Calculated properties

formula & symmetry & functional & modulus of elasticity in shear [GPa] & elastic modulus (E) [GPa] & Poisson's ratio ν & crystal density [g/cc] & hydrostatic bulk modulus [GPa] & universal anisotropic index \\
\hline
YSrBa$_2$S$_4$ & P2/m, No. 10 & r²SCAN+rVV10 & 36.1 & 90.3 & 0.25 & 4.37 & 60.1 & 1.1 \\